Calculated properties

hexagonal MgGa (#187) by PET-OMAD-S (machine-learned potential) => formation energy -0.1 eV per atom [measured: MgGa (I41/a): formation enthalpy -0.1092 eV/atom (derived from measured fusion and liquid mixing enthalpies, fusion and mixing calorimetry)]
Rb4GaI5 (I4), (110) surface, 15.9 Å film by LDA => ionization potential 4.6 eV
TiPo (P63/mmc), (10-10) surface, 12.9 Å film by LDA => work function Φ 3.9 eV
tetragonal Al2SiTe (#122), (110) facet, 6.3 Å thick layer by PBEsol (remark: doubtful) => work function Φ 5.0 eV
monoclinic Zn2HfO4 (#12) by HSE06 => cell volume per atom 13 Å³ per atom
tetragonal NiCu2Al3 (#123), (101) facet, 11.2 Å thick layer by HSE03 => density of electronic states g(E) within roughly 0.2 eV on either side of the Fermi level 0.277 states/eV per atom
Mg2ScPd2 (P-3m1), (10-10) surface, 11.7 Å film by r2SCAN => mean nearest-neighbour (NN) spacing 2.683 angstrom, film thickness (nucleus to nucleus) 10.12 angstrom, shortest nearest-neighbor distance 2.611 angstrom
monoclinic cadmium metastannate (#11), In_Sn defect, on 1 of 6 sublattice sites by PBEsol => total spin magnetic moment of the cell 1 μ_B, maximum spin magnetic moment on a single atom 0.172 μ_B
triclinic Pd9Te16N2 (#1), middle dopant pair by N12 => density of electronic states g(E) within roughly 0.4 eV on either side of the Fermi level 0.484 states/eV per atom
LaY3O6 (R3), neutral La vacancy, 70-atom cell by PBEsol => total spin magnetic moment of the cell 3 μ_B, maximum spin magnetic moment on a single atom 0.403 μ_B
trigonal SnGe2Se2Te (#156), Sb_Ge defect (site 2 of 4), on 1 of 12 sublattice sites by PBEsol => substitution energy 0.5 eV
Co2CuAl3 (P4/mmm), (101) surface, 10.8 Å film by r2SCAN (remark: doubtful: the cells may be in different spin or electronic states, so their differences needn't come from the stated change) => surface energy 2.6 J m⁻²
orthorhombic AgCu6 (#71), (010) facet, 7.0 Å thick layer by PBEsol => surface energy 1.7 J m⁻²
orthorhombic SnGeSi10 (#25), P_Si defect (site 8 of 10), on 1 of 20 sublattice sites by r2SCAN => substitution energy 0.2 eV
rhombohedral LaZnAsN (#160) by PBEsol => formation energy -0.7 eV per atom
hexagonal Ti3Co2Cu3 (#189), (10-10) facet, 16.8 Å thick layer by SevenNet-l3i5 (machine-learned potential) => surface energy 2.3 J m⁻²
monoclinic BaBi2O4 (#12) by r2SCAN+D3(BJ) => cell volume per atom 19 Å³ per atom
rhombohedral RbNaTlBi (#160) by PBEsol => c13 7.23 GPa, c33 16.61 GPa, c44 8.10 GPa, Poisson's ratio (Voigt–Reuss–Hill average) 0.268, longitudinal wave velocity of the polycrystalline aggregate 2.069 km/s, isotropic aggregate V_S 1.165 km/s
RhPd2 (I4/mmm), Ir substituting for Rh, 1 in 9 by SevenNet-0 (machine-learned potential) => substitution energy 0.1 eV
hexagonal Mg4Pd2GaAl (#187), (11-20) facet, 6.6 Å thick layer by r2SCAN => work function Φ 4.1 eV
Sc3RhZn8 (Cm), neutral Sc vacancy (next to 1 Rh, 3 Sc and 12 Zn), 36-atom cell, from the pure elements by LDA (remark: doubtful: it includes the strain energy of another functional's geometry) => ΔE_f 3.1 eV
monoclinic Li2UTe3 (#12), (010) facet, 6.4 Å thick layer by HSE06 => ionization potential 4.7 eV
orthorhombic La3ScO6 (#36), P_O defect (site 1 of 4), on 1 of 24 sublattice sites by HSE06 => computed maximum gap around the Fermi energy 2.650 eV, computed E_LUMO − E_HOMO 1.213 eV, total spin magnetic moment of the cell 1 μ_B, maximum spin magnetic moment on a single atom 0.451 μ_B
trigonal Cd4Zn4Se7Te (#156), Sb_Se defect (site 7 of 7), Sb doping level: 4.76% by r2SCAN (remark: doubtful) => total spin magnetic moment of the cell 0.133 μ_B, maximum spin magnetic moment on a single atom 0.030 μ_B
hexagonal YHfCoAs2 (#186) by HISS+SOC => computed lowest direct band-gap energy E_dir 0.253 eV
ZrNbW4 (F-43m), neutral Zr vacancy, 24-atom cell, from the pure elements by PBEsol => ΔE_f 5.6 eV
tetragonal La2Ni3AgSi4 (#115), neutral Ag_La defect, 30-atom supercell, referenced to the pure elements by HSE06 (remark: doubtful: it includes the strain energy of another functional's geometry) => ΔE_f 4.3 eV
YRh2Ga2, thin (100)-oriented layer, ~8 Å thick, indexed on the ordered crystal's axes, outermost Ga replaced by Zn by r2SCAN => work function Φ 4.2 eV
beta-indium monoselenide, Sr_In defect, on 1 of 16 sublattice sites by rev-vdW-DF2 => total spin magnetic moment of the cell 0.996 μ_B, maximum spin magnetic moment on a single atom 0.157 μ_B
tetragonal Y3Ni2Zn (#123), (101) facet, 12.9 Å thick layer by rVV10 => computed electronic band gap 0.0 eV
tetragonal WRu3Si2 (#123), (110) facet, 8.1 Å thick layer by LDA (remark: doubtful) => density of electronic states g(E) within roughly 0.2 eV on either side of the Fermi level 0.536 states/eV per atom
monoclinic ZrVTe4 (#10), nanosheet, layer count 1 by LDA => maximum spin magnetic moment on a single atom 1.301 μ_B